DFT results

| Crystal | Symmetry | System | Method | Remark | Reduction of the lattice thermal conductivity at 300 K [%] | Added thermal resistivity at 300 K [m K/kW] |
|---|---|---|---|---|---|---|
| 3C-silicon carbide | F-43m | La at the Si position, q = -1, defect density 1×10²⁰ cm⁻³, without phonon-carrier scattering | HSE06 (partly with r2SCAN force constants) + T-matrix and Boltzmann transport | the same calculation in r2SCAN missed its lab check on dopants that give free carriers; the defect's scattering is probably a little low; may not be converged in the phonon mesh; from a small supercell, whose images affect the defect strongly | 68 | 4.0 |